First-principles data

Formula, System, Theory, Remark, Energy of reaction to form the isolated products [eV], Desorption energy E_des of the volatile product [eV]
"Ge(111), with one H on each top Ge atom", "etch step (*Ge)SiH(OH)2 → *GeH + Si(OH)2(g) (Si(OH)2 leaving), 1.25 nm² cell", rev-vdW-DF2//r2SCAN+rVV10, r2SCAN+rVV10 missed its lab check on desorption, 1.67, 0.22